Calculated properties

formula  space group  case  method  remark  result  experiment
NbTi5C6  P-3m1  -  AM05  -  average DOS within approximately ±0.4 eV of the Fermi level 0.227 states/eV per atom  -
Si₄GeSn₃  Pmm2, No. 25  +0.8% biaxial strain in the (010) plane  GFN1-xTB (tight binding)  -  min. optical phonon freq. at Γ (imag. as negative) 46.04 1/cm  -
Ba₂CuO₃  Immm, No. 71  -1.5% biaxial strain in the (001) plane  DFT (PBEsol)  -  average DOS within approximately ±0.2 eV of the Fermi level 0.116 states/eV per atom; E(ε) − E(0) 3.841 meV per atom; mean biaxial stress (tension positive) -2.554 GPa  -
Ba₄AsSe₂I  P2/m, No. 10  -  HSE06 hybrid DFT  -  average distance d_avg from Ba to the 6 nearest atoms 3.390 Å  -
AgAuZnSiTe₄  I4̄, No. 82  -  r2SCAN meta-GGA  -  E_f -0.2 eV atom⁻¹  -
YZr3Al8  R3m  -  MACE-MPA-0 (machine-learned potential)  -  atomic volume 18 Å³/atom  -
SrThBr₆  R3̄, No. 148  +2% biaxial strain in the (0001) plane  HSE06+BSE  doubtful  electron–hole binding energy of the lowest direct excitonic state 1.652 eV; excitation energy of the lowest-lying bright excitonic state 3.978 eV; index of refraction n at a wavelength of 589 nm accounting for electron-hole attraction 1.953  -
FrCs₄HBr₄  I4/m, No. 87  +3% uniaxial strain along [100], other dimensions held  r2SCAN meta-GGA  -  min. optical phonon freq. at Γ (imag. as negative) 12.24 1/cm  -
ScNbAs  P4/nmm  -  r2SCAN meta-GGA  -  out-of-plane (c-axis) ρλ product 29.93 10⁻¹⁶ Ω m²  -
Al₅P₃NSb  R3m, No. 160  -  DFT-LDA  doubtful: it includes the strain energy of another functional's geometry  E_f -0.5 eV atom⁻¹  -
SrCa₂As₂  P3̄m1, No. 164  -  DFT (PBEsol)  -  E_f -1.2 eV atom⁻¹  -
HfZr₄TiSn₂  C2/m, No. 12  -  r2SCAN meta-GGA  -  theoretical energy band gap 0.0 eV  -
CaLaAgSeTe₂  Cmcm, No. 63  -  PET-OMat-S (machine-learned potential)  -  Voigt–Reuss–Hill shear modulus 17.13 GPa; Hill-averaged Young's modulus 45.13 GPa; polycrystalline Poisson's ratio ν (Hill average) 0.317; aggregate compressional wave velocity VP 3.323 km s⁻¹; vt (polycrystal) 1.720 km s⁻¹; ΘD (elastic) 185.1 K  -
CuAl₅  P3̄m1, No. 164  -  OFR2  -  atomic volume 15 Å³/atom  -
Cu2CdSnTe4  I-42m  +2.25% uniaxial strain along [100]  r2SCAN meta-GGA  -  atomic volume 30 Å³/atom  -
Rb₃CdH₅  I4/mcm, No. 140  -  r²SCAN+D4  -  hole conductivity effective mass (directional harmonic mean) 1.202 m_e  -
CaRuPb2O6  R-3  -  HSE06 hybrid DFT  -  average DOS within approximately ±0.2 eV of the Fermi level 0.186 states/eV per atom; electron spin polarization in an energy window around EF 99.90 %; max. atomic spin moment ms 1.538 Bohr magnetons  -
LaRh₂B₂N  I4/mmm, No. 139  -  PET-OMAD-S (machine-learned potential)  without LO-TO splitting  ω_max(Γ) 1128 1/cm  -
Ga₃P₂As  C222, No. 21  -  HSE06 hybrid DFT  -  theoretical Eg (direct) 2.127 eV  -
B1 strontia  -  -  RPA@r²SCAN  -  E_f -3.0 eV atom⁻¹  formation enthalpy = -141.1 kcal/mol (298 K)
TaPt2  Immm  -  DFT (PBEsol)  -  B0 284 GPa  -
RbCuSe  P6₃/mmc, No. 194  -  r2SCAN meta-GGA  -  hole conductivity effective mass (directional harmonic mean) 0.211 m_e  -
ScInAl₂N₄  P4̄m2, No. 115  at 5 GPa  r2SCAN meta-GGA  -  min. optical phonon freq. at Γ (imag. as negative) 116.7 1/cm; Tr(κL)/3 at 300 K 67.37 W m-1 K-1; phonon thermal conductivity κph in the plane normal to c at 300 K 88.42 W m-1 K-1; lattice thermal conductivity κL along c at 300 K 25.28 W m-1 K-1; lattice thermal conductivity (κxx + κyy + κzz)/3 at 300 K with one isotope per element 67.63 W m-1 K-1  -
germanium ditelluride (GeTe₂)  Fdd2, No. 43  +3% biaxial strain in the (001) plane  HSE06 hybrid DFT  -  theoretical energy band gap 1.4 eV  GeTe2 (phase not stated): optical gap = 0.81 eV (film, annealed at 120 °C, partly crystallised, Tauc plot)